Computed values

| crystal | case | theory | remark | ¹⁷O quadrupolar coupling constant C_Q [MHz] | electric-field-gradient (EFG) asymmetry η |
|---|---|---|---|---|---|
| a-InGaZnO₄ at a low density of 5.53 g/cm³ | O atom (bonded to 1 In and 2 Ga; to 1 In and 3 Ga without the defect; 3.57 Å from the defect) at interstitial H (charge -1; as H on metal; nearest metals In at 1.9 Å, In at 2.3 Å, Ga at 3.2 Å, In at 3.2 Å and In at 3.3 Å) | DFT (r2SCAN) | such values missed their lab check; a learned potential made the glass; usually not the lowest form at this charge; the sign means little, as η is near 1 | 3.95 | 0.94 |